Simulation summary

Crystal, System, Theory, Remark, Result
the sublimation Mg2(C8H11N2)2(tBu)2(s) → Mg2(C8H11N2)2(tBu)2(g) (C8H11N2 has SMILES CC(C)N=Cc1ccc[n-]1), "molecular crystal, space group P-1, 1 formula unit per primitive cell", rev-vdW-DF2, this method missed its lab check on differences between like compounds; this functional's sublimation energies depend on the pseudopotentials, electronic energy change on sublimation (no vibrational terms) 165.0 kJ mol⁻¹; heat of sublimation at 298 K 160.5 kJ mol⁻¹; negative of the intermolecular lattice energy 169.6 kJ mol⁻¹; ΔE_intra (crystal conformation → relaxed gas-phase conformation) -4.7 kJ mol⁻¹
solid Gd(thd)3(C7H10N2) (C7H10N2 has SMILES CN(C)c1ccncc1), "molecular crystal, space group P21, 2 formula units per primitive cell, hypothetical packing copied from the Tb analogue", rev-vdW-DF2, this method missed its lab check on differences between like compounds; this functional's sublimation energies depend on the pseudopotentials, electronic energy change on sublimation (no vibrational terms) 219.0 kJ mol⁻¹; heat of sublimation at 298 K (approximated as static energy − 2RT) 214.0 kJ mol⁻¹; negative of the intermolecular lattice energy 240.6 kJ mol⁻¹; ΔE_intra (crystal conformation → relaxed gas-phase conformation) -21.6 kJ mol⁻¹
solid Cr(C5H7O3)3 (C5H7O3 has SMILES COC(=O)C=C(C)[O-]), "molecular crystal, space group P-1, 2 formula units per primitive cell, hypothetical packing copied from the Al analogue", r2SCAN+rVV10//rev-vdW-DF2, the same calculation in rev-vdW-DF2 missed its lab check on differences between like compounds, electronic energy change on sublimation (no vibrational terms) 150.8 kJ mol⁻¹; heat of sublimation at 298 K 145.8 kJ mol⁻¹
solid Dy(bipy)(hfac)3, "molecular crystal, space group P21/c, 8 formula units per primitive cell, an ordered model of a disordered crystal", r2SCAN+rVV10//rev-vdW-DF2, the same calculation in rev-vdW-DF2 missed its lab check on differences between like compounds, electronic energy change on sublimation (no vibrational terms) 196.7 kJ mol⁻¹; heat of sublimation at 298 K (approximated as static energy − 2RT) 191.7 kJ mol⁻¹
solid Hf(C8H14NO2)2(NEt2)2 (C8H14NO2 has SMILES COCCN=C(C)C=C(C)[O-]), "molecular crystal, space group P21/c, 4 formula units per primitive cell, hypothetical packing copied from the Zr analogue", rev-vdW-DF2, this method missed its lab check on differences between like compounds; this functional's sublimation energies depend on the pseudopotentials, electronic energy change on sublimation (no vibrational terms) 158.8 kJ mol⁻¹; heat of sublimation at 298 K (approximated as static energy − 2RT) 153.9 kJ mol⁻¹; negative of the intermolecular lattice energy 169.4 kJ mol⁻¹; ΔE_intra (crystal conformation → relaxed gas-phase conformation) -10.5 kJ mol⁻¹
solid La(C12H24N3)3 (C12H24N3 has SMILES CC(C)N=C([N-]C(C)C)N1CCCCC1), "molecular crystal, space group P-1, 2 formula units per primitive cell, hypothetical packing copied from the Ce analogue", PBE0-D4//rev-vdW-DF2, the same calculation in rev-vdW-DF2 missed its lab check on differences between like compounds, electronic energy change on sublimation (no vibrational terms) 151.9 kJ mol⁻¹; heat of sublimation at 298 K (approximated as static energy − 2RT) 147.0 kJ mol⁻¹; D4 contribution to ΔE_sub (static) 188.6 kJ mol⁻¹
sublimation 1/2 Mg2(C8H17N2)4(s) → MgC16H34N4(g) (C8H17N2 has SMILES CC[N-]C(C)=NC(C)(C)C), "molecular crystal, space group P21/c, 4 formula units per primitive cell, an ordered model of a disordered crystal", PBE0-D4//rev-vdW-DF2, the same calculation in rev-vdW-DF2 missed its lab check on differences between like compounds, electronic energy change on sublimation (no vibrational terms) 125.2 kJ mol⁻¹; heat of sublimation at 298 K (approximated as static energy − 2RT) 120.3 kJ mol⁻¹
sublimation 1/2 Ir2(cod)2Cl2(s) → IrC8ClH12(g), "molecular crystal, space group Pbca, 8 formula units per primitive cell", r2SCAN-D4//rev-vdW-DF2, the same calculation in rev-vdW-DF2 missed its lab check on differences between like compounds, electronic energy change on sublimation (no vibrational terms) 192.6 kJ mol⁻¹; heat of sublimation at 298 K (approximated as static energy − 2RT) 187.6 kJ mol⁻¹
solid Ba(thd)2(thf)4, "molecular crystal, space group C2/c, 2 formula units per primitive cell", rev-vdW-DF2, this method missed its lab check on differences between like compounds; this functional's sublimation energies depend on the pseudopotentials, electronic energy change on sublimation (no vibrational terms) 196.1 kJ mol⁻¹; heat of sublimation at 298 K (approximated as static energy − 2RT) 191.2 kJ mol⁻¹; negative of the intermolecular lattice energy 216.7 kJ mol⁻¹; ΔE_intra (crystal conformation → relaxed gas-phase conformation) -20.5 kJ mol⁻¹
"solid Zr(C15H27N2)(C7H7) (C15H27N2 has SMILES CC(C)(C)c1nc(C(C)(C)C)c(C(C)(C)C)[n-]1, C7H7 has SMILES C1=CC=C[CH-]C=C1)", "molecular crystal, space group P21/c, 4 formula units per primitive cell", rev-vdW-DF2, this method missed its lab check on differences between like compounds; this functional's sublimation energies depend on the pseudopotentials, electronic energy change on sublimation (no vibrational terms) 127.6 kJ mol⁻¹; heat of sublimation at 298 K (approximated as static energy − 2RT) 122.7 kJ mol⁻¹; negative of the intermolecular lattice energy 131.0 kJ mol⁻¹; ΔE_intra (crystal conformation → relaxed gas-phase conformation) -3.4 kJ mol⁻¹
solid Fe(C8H12ISi)2 (C8H12ISi has SMILES C[Si](C)(C)[c-]1ccc(I)c1), "molecular crystal, space group P21/c, 4 formula units per primitive cell", rev-vdW-DF2, this method missed its lab check on differences between like compounds; this functional's sublimation energies depend on the pseudopotentials, electronic energy change on sublimation (no vibrational terms) 129.0 kJ mol⁻¹; heat of sublimation at 298 K (approximated as static energy − 2RT) 124.1 kJ mol⁻¹; negative of the intermolecular lattice energy 132.6 kJ mol⁻¹; ΔE_intra (crystal conformation → relaxed gas-phase conformation) -3.6 kJ mol⁻¹
solid Fe(C6H6NO2)3 (C6H6NO2 has SMILES CC(=O)C(C#N)=C(C)[O-]), "molecular crystal, space group P21/c, 8 formula units per primitive cell", r2SCAN+rVV10//rev-vdW-DF2, the same calculation in rev-vdW-DF2 missed its lab check on differences between like compounds, electronic energy change on sublimation (no vibrational terms) 191.6 kJ mol⁻¹; heat of sublimation at 298 K (approximated as static energy − 2RT) 186.6 kJ mol⁻¹
solid Sr(diglyme)(C2H12B2N)2 (C2H12B2N has SMILES [BH3-][N+]([BH3-])(C)C), "molecular crystal, space group Pnma, 4 formula units per primitive cell, hypothetical packing copied from the Ca analogue", rev-vdW-DF2, this method missed its lab check on differences between like compounds; this functional's sublimation energies depend on the pseudopotentials, electronic energy change on sublimation (no vibrational terms) 151.3 kJ mol⁻¹; heat of sublimation at 298 K (approximated as static energy − 2RT) 146.4 kJ mol⁻¹; negative of the intermolecular lattice energy 160.0 kJ mol⁻¹; ΔE_intra (crystal conformation → relaxed gas-phase conformation) -8.7 kJ mol⁻¹
solid Sm(C5H4SiMe3)3 (C5H4SiMe3 has SMILES C[Si](C)(C)c1cc[cH-]c1), "molecular crystal, space group Pbca, 8 formula units per primitive cell", PBE0-D4//rev-vdW-DF2, the same calculation in rev-vdW-DF2 missed its lab check on differences between like compounds, electronic energy change on sublimation (no vibrational terms) 130.4 kJ mol⁻¹; heat of sublimation at 298 K (approximated as static energy − 2RT) 125.4 kJ mol⁻¹; D4 contribution to ΔE_sub (static) 155.1 kJ mol⁻¹
solid Cr(C4H7)(C5H5)(CO)2 (C4H7 has SMILES C=C([CH2-])C), "molecular crystal, space group P21/c, 4 formula units per primitive cell", r2SCAN-D4//rev-vdW-DF2, the same calculation in rev-vdW-DF2 missed its lab check on differences between like compounds, electronic energy change on sublimation (no vibrational terms) 94.1 kJ mol⁻¹; heat of sublimation at 298 K 87.9 kJ mol⁻¹; D4 contribution to ΔE_sub (static) 51.2 kJ mol⁻¹
solid La(C9H19N2)(C5Me5)2 (C9H19N2 has SMILES CCC(=NC(C)C)[N-]C(C)C), "molecular crystal, space group P21/c, 4 formula units per primitive cell, hypothetical packing copied from the Y analogue", rev-vdW-DF2, this method missed its lab check on differences between like compounds; this functional's sublimation energies depend on the pseudopotentials, electronic energy change on sublimation (no vibrational terms) 151.7 kJ mol⁻¹; heat of sublimation at 298 K (approximated as static energy − 2RT) 146.8 kJ mol⁻¹; negative of the intermolecular lattice energy 158.2 kJ mol⁻¹; ΔE_intra (crystal conformation → relaxed gas-phase conformation) -6.5 kJ mol⁻¹
solid Os(C9H5F3N3)2(CO)2 (C9H5F3N3 has SMILES FC(F)(F)c1cc(-c2ccccn2)[n-]n1), "molecular crystal, space group P2/c, 4 formula units per primitive cell, an ordered model of a disordered crystal", PBE0-D4//rev-vdW-DF2, the same calculation in rev-vdW-DF2 missed its lab check on differences between like compounds, electronic energy change on sublimation (no vibrational terms) 157.9 kJ mol⁻¹; heat of sublimation at 298 K 153.1 kJ mol⁻¹; D4 contribution to ΔE_sub (static) 153.6 kJ mol⁻¹
sublimation Hf2(C7H17N2O)2(OiPr)6(s) → Hf2(C7H17N2O)2(OiPr)6(g) (C7H17N2O has SMILES CN(C)CC([O-])CN(C)C), "molecular crystal, space group C2/c, 4 formula units per primitive cell, hypothetical packing copied from the Zr analogue, an ordered model of a disordered crystal", r2SCAN+rVV10//rev-vdW-DF2, the same calculation in rev-vdW-DF2 missed its lab check on differences between like compounds, electronic energy change on sublimation (no vibrational terms) 199.5 kJ mol⁻¹; heat of sublimation at 298 K (approximated as static energy − 2RT) 194.5 kJ mol⁻¹
solid In2(C10H22N2O2)(iPr)4 (C10H22N2O2 has SMILES CC(C)(C)N([O-])CCN([O-])C(C)(C)C), "molecular crystal, space group P21/c, 4 formula units per primitive cell, hypothetical packing copied from the Ga analogue", r2SCAN-D4//rev-vdW-DF2, "the same calculation in rev-vdW-DF2 missed its lab check on differences between like compounds; the real compound may be bridged, and far less volatile", electronic energy change on sublimation (no vibrational terms) 125.1 kJ mol⁻¹; heat of sublimation at 298 K (approximated as static energy − 2RT) 120.1 kJ mol⁻¹; D4 contribution to ΔE_sub (static) 91.0 kJ mol⁻¹
crystalline Mo(CF3COCHCOCF3)3, "molecular crystal, space group P-3, 6 formula units per primitive cell", r2SCAN-D4//rev-vdW-DF2, the same calculation in rev-vdW-DF2 missed its lab check on differences between like compounds, electronic energy change on sublimation (no vibrational terms) 127.2 kJ mol⁻¹; heat of sublimation at 298 K (approximated as static energy − 2RT) 122.2 kJ mol⁻¹; D4 contribution to ΔE_sub (static) 79.4 kJ mol⁻¹
solid Ti(C13H21)2H (C13H21 has SMILES Cc1c(C)c(C)[c-](C(C)(C)C)c1C), "molecular crystal, space group P-1, 4 formula units per primitive cell, an ordered model of a disordered crystal", r2SCAN+rVV10//rev-vdW-DF2, the same calculation in rev-vdW-DF2 missed its lab check on differences between like compounds, electronic energy change on sublimation (no vibrational terms) 144.0 kJ mol⁻¹; heat of sublimation at 298 K (approximated as static energy − 2RT) 139.0 kJ mol⁻¹
Os(CO)4Cl2(cr), "molecular crystal, space group C2/c, 2 formula units per primitive cell", PBE0-D4//rev-vdW-DF2, the same calculation in rev-vdW-DF2 missed its lab check on differences between like compounds, electronic energy change on sublimation (no vibrational terms) 100.7 kJ mol⁻¹; heat of sublimation at 298 K 95.5 kJ mol⁻¹; D4 contribution to ΔE_sub (static) 84.2 kJ mol⁻¹
sublimation 1/3 Al3(CH2SiMe3)6H3(s) → AlC8H23Si2(g) (CH2SiMe3 has SMILES C[Si](C)(C)[CH2-]), "molecular crystal, space group P21/c, 4 formula units per primitive cell, an ordered model of a disordered crystal", r2SCAN-D4//rev-vdW-DF2, the same calculation in rev-vdW-DF2 missed its lab check on differences between like compounds, electronic energy change on sublimation (no vibrational terms) 147.0 kJ mol⁻¹; heat of sublimation at 298 K (approximated as static energy − 2RT) 142.1 kJ mol⁻¹
solid Ce(C13H23)3 (C13H23 has SMILES C=C(C=C([CH2-])C(C)(C)C)C(C)(C)C), "molecular crystal, space group P-1, 2 formula units per primitive cell", r2SCAN+rVV10//rev-vdW-DF2, the same calculation in rev-vdW-DF2 missed its lab check on differences between like compounds, electronic energy change on sublimation (no vibrational terms) 176.8 kJ mol⁻¹; heat of sublimation at 298 K (approximated as static energy − 2RT) 171.8 kJ mol⁻¹
the sublimation 1/2 Zn2(C9H20N3)2(hmds)2(s) → ZnC15H38N4Si2(g) (C9H20N3 has SMILES CCN(CC)C(=[N-])N(CC)CC), "molecular crystal, space group P-1, 2 formula units per primitive cell", r2SCAN-D4//rev-vdW-DF2, the same calculation in rev-vdW-DF2 missed its lab check on differences between like compounds, electronic energy change on sublimation (no vibrational terms) 180.0 kJ mol⁻¹; heat of sublimation at 298 K (approximated as static energy − 2RT) 175.0 kJ mol⁻¹
solid V(C8H7F3NO2)3 (C8H7F3NO2 has SMILES Cc1nc(C=C([O-])C(F)(F)F)oc1C), "molecular crystal, space group P21/c, 4 formula units per primitive cell", r2SCAN+rVV10//rev-vdW-DF2, the same calculation in rev-vdW-DF2 missed its lab check on differences between like compounds, electronic energy change on sublimation (no vibrational terms) 188.8 kJ mol⁻¹; heat of sublimation at 298 K (approximated as static energy − 2RT) 183.9 kJ mol⁻¹
sublimation Ti2(iPr-amd)2Cl6(s) → Ti2(iPr-amd)2Cl6(g), "molecular crystal, space group P21/c, 2 formula units per primitive cell", PBE0-D4//rev-vdW-DF2, the same calculation in rev-vdW-DF2 missed its lab check on differences between like compounds, electronic energy change on sublimation (no vibrational terms) 161.0 kJ mol⁻¹; heat of sublimation at 298 K 157.9 kJ mol⁻¹; D4 contribution to ΔE_sub (static) 156.5 kJ mol⁻¹
solid Os(C5Me5)H5, "molecular crystal, space group P21212, 4 formula units per primitive cell", r2SCAN+rVV10//rev-vdW-DF2, the same calculation in rev-vdW-DF2 missed its lab check on differences between like compounds, electronic energy change on sublimation (no vibrational terms) 96.3 kJ mol⁻¹; heat of sublimation at 298 K 90.7 kJ mol⁻¹
reaction 2 HgI2(s) = Hg2I4(g), "layered structure, space group P42/nmc, 8 formula units per primitive cell", rev-vdW-DF2, this method missed its lab check on differences between like compounds; this functional's sublimation energies depend on the pseudopotentials, electronic energy change on sublimation (no vibrational terms) 152.6 kJ mol⁻¹; heat of sublimation at 298 K 147.6 kJ mol⁻¹
sublimation Ce2(OtBu)8(s) → Ce2(OtBu)8(g), "molecular crystal, space group P21/c, 2 formula units per primitive cell", PBE0-D4//rev-vdW-DF2, the same calculation in rev-vdW-DF2 missed its lab check on differences between like compounds, electronic energy change on sublimation (no vibrational terms) 138.1 kJ mol⁻¹; heat of sublimation at 298 K 135.5 kJ mol⁻¹; D4 contribution to ΔE_sub (static) 163.0 kJ mol⁻¹
sublimation 1/2 Li2(C11H25N2Si)2(s) → LiC11H25N2Si(g) (C11H25N2Si has SMILES CC(C)[N-][Si](C)(C)CN1CCCCC1), "molecular crystal, space group C2/c, 2 formula units per primitive cell", rev-vdW-DF2, this method missed its lab check on differences between like compounds; this functional's sublimation energies depend on the pseudopotentials, electronic energy change on sublimation (no vibrational terms) 169.8 kJ mol⁻¹; heat of sublimation at 298 K (approximated as static energy − 2RT) 164.9 kJ mol⁻¹
solid Ru(C16H20) (C16H20 has SMILES CC(C)(c1ccc[cH-]1)C(C)(C)c1ccc[cH-]1), "molecular crystal, space group P21/c, 12 formula units per primitive cell", rev-vdW-DF2, this method missed its lab check on differences between like compounds; this functional's sublimation energies depend on the pseudopotentials, electronic energy change on sublimation (no vibrational terms) 110.8 kJ mol⁻¹; heat of sublimation at 298 K (approximated as static energy − 2RT) 105.9 kJ mol⁻¹; negative of the intermolecular lattice energy 112.2 kJ mol⁻¹; ΔE_intra (crystal conformation → relaxed gas-phase conformation) -1.4 kJ mol⁻¹